compound, space group, method, result, experiment
Ba₃MnSe₅, P6₃/m, r2SCAN+rVV10, largest atomic moment 4.18 μB; magnetisation 0.00 T; lead of parallel spins over the best other order -84 meV per magnetic atom, -
CoRh, P4/mmm, r2SCAN, density 10.55 g/cm³; cohesive energy 5.06 eV/atom; states at Fermi level 0.798 per eV per atom, -
Sc₂GaN₃, Cmc2₁, r2SCAN, density 4.41 g/cm³; cohesive energy 5.68 eV/atom, -
RaCd₂As₂, P3̄m1, r2SCAN+rVV10, energy given off on taking up O2 5.81 eV per molecule; mass that the first step takes up as O2 7.1 %, -
Pb(OH)Cl, P6₃mc, r2SCAN+rVV10, density 5.85 g/cm³; energy above competing phases 47 meV/atom; cohesive energy 3.68 eV/atom, "Pb(OH)Cl (laurionite, Pnma): density = 6.24 g/cm³"
CoF₂, Pa3̄, spin-polarised G0W0@HSE06, margin from the conduction edge up to the lowest empty d level by G0W0 from HSE06 0.00 eV, -
Zr₃TiNi₁₂, P6̄m2, r2SCAN, net magnetic moment 0.0 μB/atom, -
Gd₆FeTe₂, P6̄2m, r2SCAN, shear modulus 24 GPa; Young's modulus 63 GPa, -
Si2BrF7, Cm, rev-vdW-DF2, net magnetic moment 0.0 μB/atom, -
LiVF3, R3c, r2SCAN, formation energy -3.1 eV/atom, -
FeAl2B2, Fmmm, r2SCAN, volume 11 Å³/atom, -
SrLaFe2O6, C2, r2SCAN, volume 12 Å³/atom, -
KCoPt₃O₈, R3̄m, r2SCAN, volume 15 Å³/atom, -
BeGaBS₄, I4̄, HSEsol, volume 16 Å³/atom, -
MgZn₃Se₄, P4̄3m, r2SCAN, density 4.72 g/cm³; energy above competing phases 14 meV/atom; cohesive energy 3.02 eV/atom, -
Li₅Mg₃MoO₈F, P1, r2SCAN, formation energy -2.6 eV/atom, -